Calculated properties

| Formula | Symmetry | System | Method | Remark | Result |
|---|---|---|---|---|---|
| Al2Cu(110) surface | Immm | 6.8 Å film | LDA | doubtful: it includes the strain energy of another functional's geometry | surface energy 0.97 J/m2 |
| ordered W0.5Mo0.5O3 | P4mm | - | LDA | - | formation energy -2.40 eV/atom |
| TiMo2NiGe8 | Pm | - | vdW-DF | - | volume 17.5 Å³/atom |
| Ti2Si2N4SO | Cm | - | SevenNet-0+D3(BJ) (machine-learned potential) | - | bulk modulus 96 GPa |
| Bi3SbSe3Te3(010) surface | Cm | 8.5 Å film | SCAN | - | ionization potential 5.01 eV |
| Sn5ZnO6 | Pmm2 | 2D slab, 1 layer | SevenNet-0+D3(BJ) (machine-learned potential) | - | formation energy -1.25 eV/atom |
| HfMoN2(100) surface | Pnnm | 5.0 Å film | PET-OMAD-S (machine-learned potential) | - | surface energy 2.04 J/m2 |
| InGaBAs3(11-20) surface | P3m1 | 5.9 Å film | PET-MAD-S 1.6 (machine-learned potential) | - | surface energy 0.49 J/m2 |
| ordered Cd0.25Zn0.75S0.75Se0.25 | R3m | antimony replacing cadmium (Sb(Cd)), 1 in 4 | PBEsol | - | substitution energy 2.69 eV |
| Bi2Sb4Se3Te6 | C2/m | 2D slab, 1 layer | LDA | - | electron affinity 4.38 eV |
| InSn(10-10) surface | P63/mmc | 15.9 Å film | PBE | - | work function 4.00 eV |
| beta-Cu2HgI4 | I-42m | (101) surface, 5.4 Å film | r2SCAN | - | ionization potential 5.46 eV |